{"formula": "V3C (vanadium carbide)", "sg": "Pmmn", "case": "(100)-oriented surface, 4.1 Å film", "xc": "DFT-PBEsol", "work function [eV]": 4.48}
{"formula": "Au2Bi2Ge", "sg": "P-1", "case": "(100)-oriented surface, 7.9 Å film", "xc": "HLE17", "density of states within about 0.2 eV of the Fermi level [states/eV per atom]": 0.372}
{"formula": "Rb4IrO4 (rubidium iridium oxide)", "sg": "I4/m", "case": "(100)-oriented surface, 8.2 Å film", "xc": "DFT-r2SCAN", "remark": "not the ground state", "largest spin moment on one atom [μB]": 1.338}
{"formula": "B8 aluminum phosphide", "case": "(10-10)-oriented surface, 18.6 Å film", "xc": "DFT-r2SCAN", "density of states within about 0.2 eV of the Fermi level [states/eV per atom]": 0.149}
{"formula": "ordered SrTa0.5Nb0.5O3", "sg": "P4/mmm", "case": "neutral tantalum self-interstitial (Ta_i), 30-atom cell, from the pure elements", "xc": "OFR2", "remark": "doubtful: it includes the strain energy of another functional's geometry", "formation energy [eV]": 7.32}
{"formula": "Ni-Zn-Al compound Ni4ZnAl3", "sg": "P4/mmm", "xc": "DFT-r2SCAN", "lattice constant a [Å]": 2.866, "lattice constant c [Å]": 11.38}
{"formula": "BCoLaN", "sg": "P4/nmm", "xc": "MACE-MPA-0 (machine-learned potential)", "bulk modulus [GPa]": 144}
{"formula": "Co-Au-In-Sn compound Co2Au10InSn3", "sg": "Cm", "xc": "HISS", "density of states within about 0.4 eV of the Fermi level [states/eV per atom]": 0.239, "spin polarisation near the Fermi level [%]": -4.40, "largest spin moment on one atom [μB]": 1.963}